First-principles data

With r2SCAN on HSE06 geometries, we obtain for N on O's site next to interstitial Li in monoclinic HfO2 [P21/c] (charge +1, spin 1/2, on the O site with 3 Hf at a mean 2.08 Å, about C1 symmetry, nucleus: Hf with 6 O at 2.03 to 2.25 Å and 1 N at 2.22 Å, 2.22 Å from the atom with the most spin) (remark: this charge is never the stable one) a Voronoi spin population of the atom of -0.004 electrons.
With transition-state theory on r2SCAN+rVV10, we obtain for the etch step (*N)SiF3 + HF(g) + NH3(g) → *NH + NH3(g) + SiF4(g) (HF breaking the last Si-N back bond, with NH3 as the proton's relay; once the site has reacted with 2 HF) on Si₃N₄ (amorphous, surface NH₂: 4.3 nm⁻², surface NH: 4.3 nm⁻²) (initial d(Si-F) = 1.58, 1.58, 1.58 Å and d(Si-N) = 1.67 Å at the reacting Si, 1.67 Å bond broken, cell area 1.16 nm²) (remark: this method missed its lab check on barriers; its edge-sharing tetrahedra may be unusually reactive; one patch of a glass that a learned potential made; one site of one small amorphous model; the products lie above the transition state; the surface is metastable, as it has a lower form) a base-10 log of the barrier-crossing rate constant (s⁻¹) at 25 °C, intermediate as initial state of 3.8, a base-10 log of the barrier-crossing rate constant (s⁻¹) at 250 °C, intermediate as initial state of 7.7 and a base-10 log of the barrier-crossing rate constant (s⁻¹) at 600 °C, intermediate as initial state of 9.8.
Calculations on the reaction 11/7 Mo5Si3(s) + Mo(N(CH3)2)4(g) → 6/7 MoSi2(s) + Si3N4(s) + 8 MoC(s) + 12 H2(g) with r2SCAN+rVV10//rev-vdW-DF2 (remark: this method missed its lab check, putting depositions too far uphill) yield a ΔE_elec of reaction of -5.42 eV, a ΔG_rxn (200 °C, each gas at 1 bar) of -13.34 eV, a ΔG_rxn (300 °C, each gas at 1 bar) of -14.43 eV and a ΔG_rxn (400 °C, each gas at 1 bar) of -15.56 eV.
With PBEsol on r2SCAN geometries, we obtain for vacancy-mediated La diffusion in Ti₂CN [I4₁/amd] (alloy with ordered site occupancy, diffusing atom at a Ti lattice site, forming a pair with a missing Ti atom) (remark: not checked against measurements) a binding energy of the solute–vacancy pair (positive values mean binding) of 0.57 eV.
With TASK, we obtain for a Si vacancy near the interface of HfO₂/SiO₂ on Si₀.₇₅Ge₀.₂₅(001) strained in-plane to Si (depth 7.3 Å into Si₀.₇₅Ge₀.₂₅ from interface 4 (bottom Si₀.₇₅Ge₀.₂₅(001)/SiO₂ interface), bonded to 1 Ge and 3 Si) (remark: one site in one model; one charge is only metastable; a nearby site is lower; a lower state of another sort isn't counted; includes a wider rearrangement of the stack; the carrier is trapped on other atoms nearby; the same calculation in HSE06 missed its lab check) an ε(+1/0) − E_VBM, Si₀.₇₅Ge₀.₂₅ of -0.11 eV.
With r2SCAN on HSE06 geometries, we obtain for Ti on Si's site next to interstitial C in 4H-SiC [P63mc] (4H polytype, charge -1, spin 1/2, on the quasi-cubic site of Si, about Cs symmetry, nucleus: Si with 4 C at 1.71 to 1.87 Å, 1.71 Å from the atom with the most spin) (remark: the isotropic part lacks core polarization) a Fermi-contact hyperfine coupling a for silicon-29 of 26.7 MHz and an anisotropic part b of the silicon-29 hyperfine interaction (where A∥ = a + 2b) of 0.93 MHz.
With DFT-HSE06, we obtain for Al on Zr's site next to La on Zr's site in HfZrO4 [Pc] (polar orthorhombic phase, Hf and Zr in alternate (001) planes, charge -1, spin 1/2, about C1 symmetry, nucleus: O with 2 Zr at 2.06 to 2.15 Å and 1 Hf at 2.13 Å, 2.65 Å from the atom with the most spin) (remark: this charge is never the stable one) an integrated p spin density inside the atomic PAW sphere of 0.027 electrons.
With harmonic transition-state theory on RPBE//rev-vdW-DF2, we obtain for the reaction AlCl3* → AlCl2* + Cl* on Al-terminated θ-CuAl2(001) precovered with 2.2 hfac per nm² (1.83 nm² cell, hfac: hexafluoroacetylacetonate) (remark: the surface itself rearranges; counts from the reactant's rearranged layer; the search may have missed a lower arrangement of the layer; may be too fast, as any rise to the separated fragments isn't counted) a decadic logarithm of the reactive sticking coefficient at 300 °C in the absence of blocking by the layer of -12.9.
Calculations on gaseous AlF(OH)2 (name: fluorodihydroxoaluminium) with binary-encounter-Bethe (BEB) theory on G0W0 levels//ωB97X-D3(BJ) (remark: not checked against measurements) yield an electron kinetic energy at the ionisation cross-section peak (E_peak) of 94 eV.
Calculations on inward migration of B at the (100) surface of ferromagnetic Ni (1.8 B nm⁻², initial state: lowest-energy site ≤ 2.15 Å deep, final state: lowest-energy site 2.15–4.3 Å deep) with BEEF-vdW on rescaled rev-vdW-DF2 geometries (remark: not checked against measurements; a host atom moved far off its site; a whole plane shifted sideways, so it may depend on the slab's size; the saddle leads to a state with a displaced host atom; not the effective barrier, as the route passes a lower minimum that would trap the atom) yield a saddle-point energy relative to the initial site, ZPE not included of 1.36 eV.
With optB88-vdW//rev-vdW-DF2, we obtain for the reaction Ir(EtCp)(chd)* → Ir(EtCp)* + chd* on Ir(111) precovered with 7.4 O per nm² (1.61 nm² cell, chd: 1,3-cyclohexadiene) (remark: the same calculation in rev-vdW-DF2 missed its lab check on clean surfaces' barriers; includes a transfer of charge that depends on the cell, and is probably overstated; an adsorbed state may be short-lived; DFT didn't follow the whole path) a forward barrier Ea,fwd, referenced to the adsorbed reactant of 1.15 eV.
With rev-vdW-DF2, we obtain for the band of the Si-O stretch of O bonded to Ru and Si (mixed with the Si-O stretch of OH bonded to Si; one mode per cell) at the reacting site after the step O-Ru(C5H5)* + HCOOH → O-Ru(O2CH)* + CpH (earlier: RuCp2 binds at O-H and loses Cp as CpH) on α-cristobalite SiO2(101) with 4.9 single silanols per nm² (1.6 nm² cell) (remark: such values missed their lab check in r2SCAN+rVV10; the product may have lower forms) a harmonic frequency of 915 cm-1.